Simulation summary

H2O* on PF3-precovered Ir(111), 2.9 PF3 nm⁻², lateral cell area: 1.03 nm²
functional: rev-vdW-DF2
net adsorbate charge (Bader partitioning of the electron density): 0.10 e
adsorption-induced work function change: -0.34 eV
highest unscaled harmonic adsorbate frequency ω_max: 3624 cm^-1

monoclinic hafnium dioxide [P2_1/c, #14], H_i–Ti_Hf complex, spin magnetic moments of 1 and 0 μB in charge states 0 and -1, respectively, metastable in charge state 0
functional: r2SCAN
remark: one charge is never the lowest (negative U); one vibration describes it poorly; the host also self-traps holes; such barriers missed their lab check, and real ones can be far lower
hole capture barrier Eb (classical, CCD, initial charge state q = -1): 0.15 eV

amorphous In-Ga oxide (In:Ga = 1:5), O atom (bonded to 3 Ga; 2.27 Å from the defect) at an O vacancy with one H 2.9 Å away (charge -1; as H on metal; the missing O was bonded to 4 Ga; the metals nearest to the vacant site are Ga at 1.4 Å, Ga at 1.5 Å, Ga at 2.4 Å, Ga at 3.5 Å and Ga at 3.8 Å)
functional: HSE06 on r2SCAN geometries
remark: such values missed their lab check; a learned potential made the glass; metals trap two of the electrons, and in HSE06 such forms are almost never as stable as charge +1
¹⁷O quadrupolar coupling constant C_Q: 5.57 MHz

interstitial H at the Σ5 (310)[001] symmetric tilt grain boundary in θ-CuAl2, GB solute coverage = 1.1 atoms nm⁻²
functional: r2SCAN
remark: not checked against measurements; may include another fault beside the boundary; the solute's site lies off the boundary plane
segregation energy relative to the equivalent site in bulk CuAl2 (negative if bound), most stable site: 0.03 eV

4-layer stack of MoSi2N4 in AbBcBbA CaAbAaC AbBcBbA BcCaCcB stacking, stacking listed bottom to top, anions in uppercase
functional: r2SCAN+rVV10
remark: not checked against measurements
V_2 − V_1 (mean electrostatic potential at each layer's atoms, layers numbered from the bottom): -122.9 mV
Δne transferred upwards from layer 1 to layer 2: 2.65 ×10¹² cm⁻²
V_3 − V_2 (mean electrostatic potential at each layer's atoms, layers numbered from the bottom): 128.8 mV
Δne transferred upwards from layer 2 to layer 3: -2.67 ×10¹² cm⁻²
V_4 − V_3 (mean electrostatic potential at each layer's atoms, layers numbered from the bottom): 126.1 mV
Δne transferred upwards from layer 3 to layer 4: -2.65 ×10¹² cm⁻²

ZrN [Fm-3m], randomly placed F atoms on N sites, 2.9 per 100 lattice sites, or 6% of the N sites
functional: PBEsol
root-mean-square displacement of atoms from their ideal lattice positions: 0.07 Å
maximum principal strain relative to the perfect crystal at equal volume, in any cell, ±2 percentage points: 0.1 %

Se-substituted GaP (F-43m, P-site dopant fraction 6.25%, dopant concentration 1.5×10²¹ cm⁻³), without spin-orbit coupling, periodic arrangement of neutral dopant atoms, undoped bulk r2SCAN cell dimensions
functional: LAK on r2SCAN geometries
remark: not checked against measurements
number of conduction-band electrons per donor: 1

amorphous In-Ga-Zn oxide (In:Ga:Zn = 4:1:1), O atom (bonded to 2 In and 1 Ga; 2.86 Å from the defect) at interstitial H (charge -1; as H on metal; nearest metals Zn at 1.6 Å, In at 1.9 Å, Ga at 2.8 Å, In at 2.9 Å and Ga at 3.0 Å)
functional: LAK on r2SCAN geometries
remark: such values missed their lab check; a learned potential made the glass; usually not the lowest form at this charge; includes a lasting rearrangement of the glass
¹⁷O quadrupolar coupling constant C_Q: 3.16 MHz

cubic GaSb (gallium(III) antimonide) [F-43m, #216], primary Sb recoil, PKA bonded to 4 Ga, 144-atom supercell, 0 K, recoil along [-0.08 -1 -0.75], 33° from the direction to a bonded neighbor, impact parameter 0.7 Å relative to the Sb atom 4.3 Å ahead
functional: r2SCAN molecular dynamics
remark: not checked against measurements; from the kinematics of one head-on collision with a free atom
threshold H ion energy for any lasting displacement damage: 503 eV
threshold He ion energy for any lasting displacement damage: 133 eV
threshold B ion energy for any lasting displacement damage: 54.7 eV
threshold F ion energy for any lasting displacement damage: 35.1 eV
threshold Ar ion energy for any lasting displacement damage: 22.0 eV
threshold As ion energy for any lasting displacement damage: 17.4 eV

c-elemental silicon, Ti_i, charge 0, spin 1, about C3v symmetry, nucleus: Ti with 10 Si at 2.43 to 2.78 Å, part of the defect and with the most spin
functional: HSE06
remark: transition-metal guests' couplings missed their lab check; the ground state is unsure; much of the isotropic part may be the PAW potential's error; the orbital term is left out, and may be large
⁴⁷Ti isotropic hyperfine coupling constant: 17.1 MHz

argutite (germanium oxide), Si_Ge–Ga_Ge complex, charge +1, spin 1, about Cs symmetry, nucleus: O with 1 Si at 1.83 Å and 2 Ge at 1.92 Å, 4.86 Å from the atom with the most spin, mean of 2 alike
functional: DD-PBE0 on HSE06 geometries
a_iso(¹⁷O): -5.16 MHz
anisotropic ¹⁷O hyperfine coupling constant b (A∥ = a + 2b): -5.19 MHz
nuclear quadrupole coupling constant of ¹⁷O: 7.22 MHz
spin density integrated over the atom's Voronoi cell: 0.057 electrons

beta-trisilicon tetranitride, P_Si–P_Si complex, spin magnetic moments of 1 and 0 μB in charge states +1 and 0, respectively, metastable in charge state 0
functional: DD-r2SCAN
remark: one charge is never the lowest (negative U); such values missed their lab check
PL FWHM (0 K, electron capture, initial charge +1): 0.61 eV
free-to-bound emission linewidth at 0 K (hole capture in charge state 0): 0.64 eV

non-crystalline In–Ga–Zn oxide with [In]:[Ga]:[Zn] = 4:2:3, Ga atom (bonded to 4 O; 3.23 Å from the defect) at an O vacancy (charge +2; the missing O was bonded to 1 In, 1 Ga and 1 Zn; nearest metals In at 2.3 Å, Zn at 2.7 Å, Zn at 2.7 Å, Ga at 3.2 Å and Ga at 3.4 Å)
functional: r2SCAN
remark: not checked against measurements; a learned potential made the glass; includes a lasting rearrangement of the glass; without the cell's charged background, about 0.2 eV higher per unit of positive charge; with the core hole its sign may differ
ΔEB(Ga 1s, initial state) with respect to the pristine-film Ga average: 0.08 eV
initial-state Ga 1s core-level shift (CLS) from the same atom's binding energy in the pristine structure: -0.04 eV

Ta2AlC [P63/mmc], V migration by the vacancy mechanism, on Al's site, paired with a vacancy of Al
functional: optB86b-vdW on r2SCAN geometries
magnetic moment of the vanadium atom in the minimum-energy configuration: 0 μB

C_i near the Al2O3/4H-SiC(0001) interface, 4.0 Å into the amorphous Al2O3 from interface 2, the C face, (000-1), of 4H-SiC against Al2O3, bonded to 1 Al + 2 O at charge +2, bonded to 5 Al at charge -4, Fermi level at the VBM of 4H-SiC, against graphite
functional: HISS
remark: one site in one model; includes a wider rearrangement of the stack; its depth differs with its charge; not checked against measurements
defect formation energy E_f for q = -3: 11.55 eV

(111) face of bare gold, ordered monolayer of the alkyne C6H10 (R-C≡CH → RCC* + ½ H2, R = butyl), areal density 5.49 nm⁻², 2-molecule supercell
functional: r2SCAN+rVV10 on rev-vdW-DF2 geometries
remark: this kind of calculation missed its lab check; such changes were mostly too negative; without the herringbone reconstruction
work function change upon coating: -2.24 eV

cubic AlAs (aluminium arsenide) [F-43m, #216], (111)[11-2] shear superimposed on a constant hydrostatic tensile stress of 2 GPa, other stress components relaxed, stress and strain relative to the hydrostatic state
functional: PBEsol
remark: not checked against measurements; another distortion may set in much earlier
theoretical shear strength at the first true-stress peak: 5.19 GPa
engineering shear strain γ at the ideal shear strength: 35 %

Zr segregated to the coincidence interface between Cu(001) and TiN(001), Γ = 1/0.83 atoms/nm², 13:9 interface supercell, twisted by 33.7°, TiN lattice strained 1.5% and 1.5%
functional: RPBE
remark: the same calculation in r2SCAN missed its lab check; an idealized interface, with no sites tried inside the TiN
ΔW_sep per solute atom (Rice-Wang), solute on the TiN fracture surface, negative for embrittlement: 3.35 eV

germanium (100)-(2×1) surface with one OH group and one hydrogen atom per dimer and the groups lined up on one side of the row, band of the symmetric Si-C stretch of CH3 bonded to Si (one mode per cell) at the reacting site after the step O-H* + SiMe3(NMe2) → O-SiMe3* + HNMe2, A_cell = 1.3 nm²
functional: rev-vdW-DF2
remark: not checked against measurements; the product may have lower forms
infrared intensity per cell for polarization perpendicular to the surface: 0.6 km/mol

amorphous Ta2O5 with 4.7 OH per nm², adsorbed product of the step O-Hf(C5H5)(NMe2)2* + H2O → O-Hf(C5H5)(NMe2)(OH)* + HNMe2 (earlier: HfCp(NMe2)3 binds at O-H and loses NMe2 as HNMe2), coverage 0.79 per nm²
functional: r2SCAN on r2SCAN+rVV10 geometries
remark: one small patch, and a learned potential made the glass; the surface is metastable, as it has a lower form; the product may have lower forms
E_vac(with adsorbate) − E_vac(without adsorbate): -0.19 eV

a-Ga-Zn-O (cation ratio Ga:Zn = 5:1), Ga atom (bonded to 4 O; 2.45 Å from the defect) at interstitial H (charge -1; as H on metal; nearest metals Ga at 1.5 Å, Ga at 2.5 Å, Ga at 2.8 Å, Ga at 2.9 Å and Ga at 2.9 Å)
functional: HSE06 on r2SCAN geometries
remark: such values missed their lab check; a learned potential made the glass; usually not the lowest form at this charge; includes a lasting rearrangement of the glass
gallium-71 quadrupolar coupling C_Q: -21.2 MHz

ScF3(100) surface at a six-coordinate site, ligand transfer F* + Hacac → acac* + HF, which hands acac to a top Sc atom (originally bonded to 6 F), A = 1.62 nm² per surface cell
functional: r2SCAN+rVV10
remark: the saddle covers only part of the step
zero-point correction to the activation barrier from the adsorbed state: -0.04 eV
change in zero-point energy from the separated reactants to the transition state: -0.01 eV

non-crystalline In–Ga–Zn oxide with [In]:[Ga]:[Zn] = 2:1:3, O atom (bonded to 1 In and 3 Zn; 2.54 Å from the defect) at an O vacancy holding one H (charge +1; as H on metal; the missing O was bonded to 2 In and 2 Zn; nearest metals Zn at 1.8 Å, In at 2.0 Å, In at 2.5 Å, Zn at 2.7 Å and In at 3.5 Å)
functional: r2SCAN
remark: not checked against measurements; a learned potential made the glass; without the cell's charged background, about 0.2 eV higher per unit of positive charge; with the core hole its sign may differ
ΔEB(O 1s, initial state) with respect to the pristine-film O average: 0.75 eV
initial-state O 1s core-level shift (CLS) from the same atom's binding energy in the pristine structure: 0.39 eV

rutile (titania), Pt_Ti, spin magnetic moments of 2 and 1 μB in charge states +2 and +1, respectively
functional: HISS
remark: the spin is unsure; depends on the cell's size; such values missed their lab check
structural relaxation energy of the q = +2 state from the atomic positions of the q = +1 state: 0.99 eV
SHR in charge state +2, from the geometry of charge state +1: 23
effective vibrational quantum ħΩ at charge +2 along the generalized coordinate Q between charge states +2 and +1: 36 meV
structural relaxation energy of the q = +1 state from the atomic positions of the q = +2 state: 1.15 eV
SHR in charge state +1, from the geometry of charge state +2: 27
effective vibrational quantum ħΩ at charge +1 along the generalized coordinate Q between charge states +2 and +1: 36 meV